First-principles data

Pb₂LaTaO₆ [Pmm2] was studied in rVV10 (remark: doubtful), where its reciprocal of the direction-averaged inverse hole effective mass equals 1.185 m_e.

YSc2In2N5 [R-3m] was studied in PBEsol, where its reciprocal of the direction-averaged inverse hole effective mass equals 0.412 m_e.

Mo₃WS₈ [Pmm2] was studied in LDA, where its reciprocal of the direction-averaged inverse hole effective mass equals 0.695 m_e.

Al₅P₃As₂ [R3m] (+1.5% biaxial strain in the (0001) plane) was studied in PBEsol, where its reciprocal of the direction-averaged inverse hole effective mass equals 0.293 m_e, its strain-induced change in total energy equals 5.035 meV/atom and its avg. in-plane stress (+ = tension) equals 2.514 GPa.

Mg₇ZnSe₆Te₂ [Amm2] was studied in LDA (remark: doubtful), where its reciprocal of the direction-averaged inverse hole effective mass equals 0.668 m_e.

magnesium germanium nitride [P3m1] was studied in r2SCAN (remark: doubtful), where its reciprocal of the direction-averaged inverse hole effective mass equals 0.648 m_e.

Within r2SCAN, MoSeTe [P6̄m2] is found to have a reciprocal of the direction-averaged inverse hole effective mass of 0.989 m_e.

CuAgAl2Se4 [I-4] (+2% biaxial strain in the (001) plane) was studied in PBEsol, where its reciprocal of the direction-averaged inverse hole effective mass equals 0.348 m_e, its strain-induced change in total energy equals 3.560 meV/atom and its avg. in-plane stress (+ = tension) equals 1.255 GPa.

Within PBEsol, Pb₄Ge₂Se₄TeS [Amm2] is found to have a reciprocal of the direction-averaged inverse hole effective mass of 0.211 m_e.

anatase-type ZrO2 [I41/amd] was studied in r2SCAN (remark: doubtful), where its reciprocal of the direction-averaged inverse hole effective mass equals 1.202 m_e.

Within PBEsol, scandium oxide [C2/m] (-1.2% uniaxial strain along [001]) is found to have a reciprocal of the direction-averaged inverse hole effective mass of 2.561 m_e, a strain-induced change in total energy of 1.211 meV/atom and a stress along the uniaxial loading direction (positive for tension) of -2.425 GPa.

Within PBEsol, Mg₂Cd₃Te₅ [R3m] (+2% uniaxial strain along [0001]) is found to have a reciprocal of the direction-averaged inverse hole effective mass of 0.245 m_e, a strain-induced change in total energy of 1.884 meV/atom and a stress along the uniaxial loading direction (positive for tension) of 0.953 GPa.